Compound, Space group, Case, Functional, Bader charge of Hf (one atom 3.5 Å from the defect's centre) [e], Bader charge of O (one atom 3.7 Å from the defect's centre) [e], Bader charge of O (one atom 5.0 Å from the defect's centre) [e]
monoclinic HfO2, P2_1/c, "defect pair of Sn on the Hf site and C on the O site (Sn_Hf–C_O), charge -2, on the O site with 4 Hf at 2.14 to 2.25 Å", DFT (r2SCAN), 2.63, -1.36, -1.30